Calculated properties

Compound	Theory	Remark	Result
Au3Pt electrode on silica	r²SCAN with HSE06 band edges	a learned potential made the glass; doubtful	hole injection barrier 4.29 eV
zirconium trialuminide electrode on alumina	r²SCAN with HSE06 band edges	a learned potential made the glass; doubtful	hole injection barrier 4.64 eV
ScYO3/4H-SiC heterojunction	r²SCAN with hybrid band edges	a learned potential made the glass	band offset VBM(semiconductor) − VBM(insulator) 2.40 eV
CaPt electrode on zirconia	r²SCAN with HSE06 band edges	a learned potential made the glass; doubtful	hole injection barrier 4.28 eV
Al0.5P0.5O1.22N0.52/4H-SiC heterojunction	r²SCAN with hybrid band edges	a learned potential made the glass	band offset VBM(semiconductor) − VBM(insulator) 1.72 eV
Rh3Ti electrode on zirconia	r²SCAN with HSE06 band edges	a learned potential made the glass; doubtful	hole injection barrier 3.39 eV
Ti on amorphous HfO2	r²SCAN with HSE06 band edges	a learned potential made the glass; doubtful	hole injection barrier 4.33 eV
IrV on amorphous Al2O3	r²SCAN with HSE06 band edges	a learned potential made the glass; doubtful	hole injection barrier 4.13 eV
aluminum phosphate/4H-SiC heterojunction	r²SCAN with hybrid band edges	a learned potential made the glass	band offset VBM(semiconductor) − VBM(insulator) 2.50 eV
amorphous SiTiO4 on GaN	r²SCAN with hybrid band edges	a learned potential made the glass	band offset VBM(semiconductor) − VBM(insulator) 1.85 eV
Ti0.2Si0.8O2/gallium nitride heterojunction	r²SCAN with hybrid band edges	a learned potential made the glass	band offset VBM(semiconductor) − VBM(insulator) 2.39 eV
TiZrO4/4H-SiC heterojunction	r²SCAN with hybrid band edges	a learned potential made the glass	band offset VBM(semiconductor) − VBM(insulator) 2.06 eV